## BaSb$_{2}$ (#11), -1.2% [001] uniaxial strain
DFT (PBEsol) results
remark: doubtful
D(E) averaged from about 0.2 eV below to about 0.2 eV above E$_{F}$: 0.128 states/eV per atom

## KZnLaH$_{6}$ (#156)
MACE-MPA-0 (machine-learned potential) results
remark: without LO-TO splitting
highest-frequency Γ mode without LO–TO splitting: 1291 cm-1

## hafnium germanate (#59)
MACE-MPA-0 (machine-learned potential) results
remark: doubtful: it relaxed to a cell whose proportions differ from the given one's by over 8%; without LO-TO splitting
highest-frequency Γ mode without LO–TO splitting: 725 cm-1

## Ca2 La1 O6 Ru1 (R-3, #148)
r2SCAN meta-GGA results
formation energy per atom: -2.67 eV/atom